Simulation summary

Crystal  Space group  Theory  Magnetic moment [μB per atom]
Rh₂PdSi  Pnma  r2SCAN meta-GGA  0.00